Pd5Se2 (C2/c), (001) surface, 13.6 Å film | optB88-vdW | workfunction: 5.1 eV